Calculated properties

Formula; Case; Theory; Remark; Ti 2p3/2 binding energy (referenced to the Fermi level, calibrated to one measured line) [eV]
clean C54-TiSi2(001) slab; "surface Ti atom (bonded to 8 Si, and to N of the adsorbate; 0.2 Å above the adsorbate-free surface's top heavy atom; one of 2 alike) beside intact adsorbed Hf(NEtMe)4, coverage 0.64 per nm²"; RPBE ΔSCF on r2SCAN+rVV10 geometries; "its lab check passed, but had no case like this; the thin slab distorts; the surface is metastable, as it has a lower form; its calibration, in a metal, may not carry over"; 454.17